Computed values

DD-RSH-CAM gives $\mathrm{W_{i}}$ in GaAl$_{3}$P$_{4}$ (P$\bar{4}$3m) (an ordered alloy) a nearest-neighbour W–Ga distance, charge state +3 of 2.64 angstrom, a nearest-neighbour W–Ga distance, charge state +2 of 2.56 angstrom, a nearest-neighbour W–Ga distance, charge state +1 of 2.54 angstrom and a nearest-neighbour W–Ga distance, charge state 0 of 2.52 angstrom.